First-principles data

crystal  case  method  remark  elastic constant C44 [GPa]  elastic constant C55 [GPa]  elastic constant C66 [GPa]
HfO<sub>2</sub> (polar orthorhombic Pca2₁) doped with Ba on 6.25% of the cation sublattice and charge-balanced by vacancies on 3.12% of O sites  (111) film at 0% biaxial strain, one quasi-random Hf30Ba2O62 cell, single domain, axis 1 the long one and 3 along the polarization as counted from fluorite  LDA  not checked against measurements  91  87  114